Formula  Symmetry  Case  Functional  Remark  Result
α-quartz SiO2  P3221  C on Si's site next to Sn on Si's site, charge +1, spin 1/2, about C1 symmetry, nucleus: Si with 4 O at 1.61 to 1.62 Å, 4.22 Å from the atom with the most spin  r2SCAN on HSE06 geometries  -  net unpaired spin inside the atomic Voronoi polyhedron 0.000 electrons
Heusler LiPd2Ge  Fm-3m, cubic  r²SCAN geometry  r2SCAN+SOC  the lattice has imaginary phonons at 295 K in one or more functionals  average carrier speed at the Fermi level 8.30 ×10⁵ m/s
a-InGaO (In:Ga = 2:1)  -  In atom (bonded to 6 O; 2.62 Å from the defect) at interstitial H (charge +1; as a hydroxyl; nearest metals In at 2.6 Å, In at 2.6 Å, In at 2.9 Å, In at 3.2 Å and Ga at 3.4 Å)  HSE06 on r2SCAN geometries  such values missed their lab check, which had only other elements; a learned potential made the glass  ¹¹⁵In nuclear quadrupole coupling constant (C_Q) -136 MHz
germanium  Fd-3m, cubic  [111] tensile test under a steady hydrostatic tensile preload of 2 GPa, otherwise free to deform, stress and strain zeroed after preloading  DFT (r2SCAN)  -  true tensile stress at 1% strain 1.40 GPa; true tensile stress at 2.5% strain 3.31 GPa; true tensile stress at 5% strain 6.16 GPa; true tensile stress at 7.5% strain 8.56 GPa; true tensile stress at 10% strain 10.3 GPa; true tensile stress at 12.5% strain 11.6 GPa
a-InGaZnO4 cooled at a rate of 270 × 10¹² K/s  -  Ga atom (bonded to 4 O at 1.81 to 1.93 Å), pristine, quenched model 6  r2SCAN with semicore states  such values missed their lab check; a learned potential made the glass  ⁷¹Ga C_Q 18.6 MHz
lone Ni adatom on a single pseudomorphic Ni layer supported on Cu(111)  -  -  DFT (PBEsol)  the added element's arrangement is assumed  shortest interatomic distance to Ni at the equilibrium adsorption site (lowest in energy) 2.23 Å; zad − z_top(clean) at the lowest-energy site 1.62 Å; QTAIM (Bader) charge at the minimum-energy site 0.09 e; Hirshfeld spin moment (absolute value) of the adsorbed atom at its global-minimum adsorption site 0.95 μB; hcp−fcc hollow-site energy difference -0.027 eV
Rh_4 cluster adsorbed on Mo(110)  -  unreacted adsorbed state  r2SCAN+rVV10  this method missed its lab check  energy of the heaped or upright form less the flat-lying form 2.94 eV
reactant complex of the gas-phase ligand exchange Ir(acac)(CO)2 + BH3 → IrH(CO)2 + BH2OC(CH3)(CHC(CH3)(O))  -  singlet; acac: acetylacetonate  ωB97X-D3(BJ)  -  B-O bond distance (bond that forms during the reaction) 3.21 Å; MBO(B–O) for the bond formed during the reaction 0.00
a-Al2O3 (7.2 OH/nm²) after the reaction O-H* + Ru(EtCp)2 → O-Ru(EtCp)* + EtCpH  -  reaction Ru(EtCp)* + H2 → RuH* + EtCpH, supercell area of 1.11 nm²  r2SCAN+rVV10  one patch of a glass that a learned potential made; the reference surface relaxed to a lower form; the slab has a lower form  d_Ru-H (new bond, product state) 1.55 Å
[SnF3(OH)3]²⁻ + HF ⇌ [SnF4(OH)2]²⁻ + H2O in water  -  -  ωB97M-V/SMD//B3LYP-D4 with no outer waters  not checked against measurements, and ωB97M-V/SMD's mean absolute error on binding constants is 8.1 log units  base-10 logarithm of the equilibrium constant at 25 °C 9.4; ΔrG⦵(25 °C) -53.5 kJ/mol
interstitial H near the interface of nitrided SiO2 on 4H-SiC(11-20)  -  3.8 Å into the 4H-SiC from interface 2, bonded to 1 C + 1 Si at charge +1, bonded to 3 Si at charge -1  DFT (r2SCAN)  one site in one model; the same calculation in HSE06 missed its lab check  +1/-1 trap level above the valence band edge of 4H-SiC 1.40 eV
cubic zinc(II) selenide  -  Ta at an interstitial site (Ta_i)  DFT (r2SCAN)  the spin is unsure; a lower state may be missing  unpaired electron count at charge +3 2; unpaired electron count at charge +2 3; unpaired electron count at charge +1 2; Ta site-projected magnetic moment inside the PAW augmentation sphere, defect charge +3 1.21 μB; Ta site-projected magnetic moment inside the PAW augmentation sphere, defect charge +2 1.69 μB; Ta site-projected magnetic moment inside the PAW augmentation sphere, defect charge +1 1.17 μB
N2H4 + Cl → NH2NH + HCl reaction with all species adsorbed on Ir(111)  -  -  harmonic transition-state theory on optB88-vdW//rev-vdW-DF2  the same calculation in rev-vdW-DF2 missed its lab check on barriers  log10 of the site-normalized backward rate constant in s⁻¹ at unit coverages, 300 °C 10.9
zirconium boride  P6/mmm, hexagonal  W substituting for Zr (WZr)  optB86b-vdW on r2SCAN geometries  not checked against measurements; may not be converged with the cell's size  W impurity formation energy, referenced to bulk W and bulk Zr 2.73 eV
detachment of the CH2CHCHCHCHCH ring from Ru(cyclo[CH2CHCHCHCHCH])(C6H6)* on Ru(10-15), with the ring and Ru(C6H6) both remaining adsorbed  -  -  harmonic transition-state theory on r2SCAN+rVV10//rev-vdW-DF2  the same calculation in rev-vdW-DF2 missed its lab check on barriers  log10 k_fwd (s⁻¹) at 200 °C 7.1; log10 k_fwd (s⁻¹) at 300 °C 8.2; log10 k_fwd (s⁻¹) at 400 °C 8.9; log10 of the site-normalized backward rate constant in s⁻¹ at unit coverages, 300 °C 2.9
cubic Sc2O3  Ia-3  interstitial Li  hybrid DFT (HSE06)  a lower state may be missing; the carriers may be the host's own; this method missed its lab check on levels  ZPL position for hole capture by a center of charge 0 5.45 eV; structural relaxation energy after a defect of charge 0 captures a hole 1.18 eV; mean phonon energy ħω for hole capture at q = 0 61 meV; lower-bound estimate of the Huang–Rhys parameter S for hole trapping in charge state 0 19.4; classical barrier ΔEb for non-radiative hole capture in the 0 charge state 3.85 eV; Eem (radiative h⁺ capture, initial charge 0) 4.27 eV
SnCl4 on unpassivated RuAl(110)  -  adsorbed without dissociation, 1.00/nm²  rev-vdW-DF2  the same calculation in r2SCAN+rVV10 missed its lab check; partly dissociated, with a bond stretched by over 18%; at best metastable, as a reacted form is lower in r2SCAN+rVV10  adsorption energy (negative if bound) -3.79 eV
a-InGaO (In:Ga = 3:1)  -  In atom (bonded to 6 O; 3.21 Å from the defect) at interstitial H (charge -1; as H on metal; nearest metals In at 1.9 Å, In at 2.0 Å, In at 3.2 Å, In at 3.4 Å and In at 3.5 Å)  DFT (r2SCAN)  such values missed their lab check, which had only other elements; a learned potential made the glass; usually not the lowest form at this charge  ¹¹⁵In nuclear quadrupole coupling constant (C_Q) -148 MHz; quadrupolar asymmetry parameter ηQ 0.77
SiH2Cl2* on ScSi(010) (Sc/Si termination, cell with c < a < b)  -  -  rev-vdW-DF2  some starts fell apart, so it may be short-lived  d_min(Cl–Sc), adsorbate Cl to surface Sc 2.46 Å; d_min(Si–Sc), adsorbate Si to surface Sc 2.96 Å; longest chlorine-silicon bond length in the adsorbate 2.50 Å; internal Si-H bond length of the adsorbate 1.50 Å
amorphous indium gallium zinc oxide with an atomic ratio of In:Ga:Zn = 1:1:4  -  Zn atom (neighbours O at 1.89, 1.95 and 1.99 Å; nearest metal Zn at 2.89 Å; 1.95 Å from the defect) at an O vacancy (charge +1; the missing O was bonded to 1 In and 3 Zn; nearest metals Zn at 1.7 Å, Zn at 1.9 Å, In at 2.1 Å, Zn at 2.5 Å and Ga at 3.6 Å)  LAK on r2SCAN geometries  a learned potential made the glass; it may ionize in a larger cell; this form is never the stable one in HSE06  s contribution to the local spin moment in the PAW sphere 0.018 electrons; p component of the local spin magnetization in the PAW sphere 0.025 electrons; l = 2 spin population in the atom's PAW augmentation sphere 0.012 electrons
interstitial H near the Si(001)/Si4O5N2 interface  -  2.5 Å on the Si side of interface 2, coordinated by 2 Si at charge +1 and by 1 Si at charge -1  TASK  one site in one model; shallow levels aren't counted; its depth differs with its charge  energetically favored charge state with EF at the VBM of silicon 1 e; stable charge state with the Fermi level at the conduction band minimum of Si -1 e
aluminium nitride  P6_3mc, hexagonal  Si substituting for Al at an a-type threading edge dislocation (TED), Burgers vector 1/3⟨11-20⟩, line along [0001], glide plane (1-100), core structure: 4 ring, one defect per 10.0 Å of line  DFT (r2SCAN)  this method missed its lab check in Si; the clean core has a lower form, which was corrected for  defect–dislocation binding energy at EF = EV + 0.56 eV, positive for attraction 0.84 eV; defect–dislocation binding energy at EF = EV + 3.09 eV, positive for attraction 1.22 eV
a-GaZnO (Ga:Zn = 1:2)  -  Ga atom (bonded to 4 O; 3.89 Å from the defect) at an O vacancy holding two H (charge +2; as one H on metal and a hydroxyl; the missing O was bonded to 1 Ga and 3 Zn; nearest metals Ga at 1.9 Å, Zn at 1.9 Å, Zn at 2.1 Å, Zn at 2.8 Å and Zn at 3.3 Å)  LAK on r2SCAN geometries  such values missed their lab check; a learned potential made the glass; the sign means little, as η is near 1  ⁷¹Ga C_Q 16.3 MHz
wz-ZnO with a cation-site Be concentration of 33.3%  -  zero external stress, random alloy modelled by one Zn32Be16O48 SQS  hybrid DFT (HSE06)  the same calculation in r2SCAN+rVV10 missed its lab check  ε∞ perpendicular to c 3.47; high-frequency dielectric constant parallel to the c axis 3.54
AlMe2Cl adsorbed on bare wurtzite ZnO(10-10)  -  adsorbed without dissociation, 0.75/nm²  r2SCAN+rVV10  at best metastable, as a reacted form is lower in r2SCAN+rVV10  distortion energy of the surface on adsorption 0.53 eV; energy cost of distorting the adsorbate from its free geometry to its adsorbed geometry 0.73 eV; interaction energy of the deformed adsorbate and surface -4.12 eV; nonlocal dispersion component of E_ads -0.40 eV
polar orthorhombic (Pca21) ZrO2 with Y on 12.5% of the cation sites and Mo on 6.25% of the cation sites  -  stress-free, one quasi-random Zr26Y4Mo2O64 cell, uniform polarization reversal with the polar and spacer layers swapping roles  DFT-LDA  not checked against measurements  polarization reversal barrier 17.6 meV per formula unit; energy offset of the reversed-polarization state from the starting state, without dopant migration 5.8 meV per formula unit; spontaneous polarization Ps (half the switched charge along c) 52.2 μC cm⁻²
gaseous Sc(OH)2  -  name: dihydroxoscandium  binary-encounter-Bethe (BEB) theory on Hartree-Fock orbitals with an ωB97M-V threshold  not checked against measurements; Hartree-Fock's electronic state may differ from DFT's  total electron ionization cross section at 50 eV 7.18 Å²; total electron ionization cross section at 70 eV 7.58 Å²; total electron ionization cross section at 100 eV 7.48 Å²; total electron ionization cross section at 200 eV 6.15 Å²; total electron ionization cross section at 500 eV 3.75 Å²; total electron ionization cross section at 1000 eV 2.32 Å²
dissociation of adsorbed Ta(CH2) into adsorbed Ta and adsorbed CH2 on the Si-terminated TaSi2(10-12) surface  -  -  rev-vdW-DF2  this method missed its lab check; the barrier may be too low, as DFT didn't follow the whole path  transition-state energy relative to the adsorbed reactant 1.04 eV
LiTaO3  R3c  LiNbO3-type structure, in biaxial tension in (10-10), equal strains in the plane, free along its normal  DFT (r2SCAN)  past the first instability in r2SCAN  relative volume change at 6% biaxial strain 9.7 %; relative volume change at 8% biaxial strain 13.3 %; relative volume change at 9% biaxial strain 15.0 %; relative volume change at 10% biaxial strain 16.8 %
InP (F-43m) with C on 6.25% of the P sites (1.2×10²¹ cm⁻³)  -  periodic array of neutral dopants, at the undoped r2SCAN+rVV10 lattice, no spin-orbit coupling  HSE06 on r2SCAN geometries  not checked against measurements  distance of EF below the VB edge 0.279 eV; conduction band edge energy measured from the Fermi level 1.449 eV
tricarbonyl(2,3-dimethylbutadiene)ruthenium adsorbed on β-Si3N4(0001) with 6.0 NH2 and 6.0 NH per nm²  -  coverage 0.67 per nm², intact  r2SCAN+rVV10  -  length of the shortest N-H···O H-bond, measured from the surface H atom to the acceptor 2.26 Å
CH2CHCH2 + O → CH2CHCH + OH reaction with all species adsorbed on Rh(211)  -  -  harmonic transition-state theory on r2SCAN+rVV10//rev-vdW-DF2  the same calculation in rev-vdW-DF2 missed its lab check on barriers; the slab's lower magnetic state isn't used  log10 k_fwd (s⁻¹ per site, unit coverages) at 200 °C -2.9; log10 k_fwd (s⁻¹ per site, unit coverages) at 300 °C -0.3; log10 k_fwd (s⁻¹ per site, unit coverages) at 400 °C 1.6; log10 of the site-normalized backward rate constant in s⁻¹ at unit coverages, 300 °C 0.3